First-principles data

isotropic Eliashberg theory in r²SCAN run on Y₂Tc₃Rh intermetallic (space group P6₃/mmc, hexagonal), spin-orbit: if heavy finished: superconducting critical temperature Tc (isotropic Migdal–Eliashberg, r2SCAN, with any spin–orbit coupling correction) = 1.0 K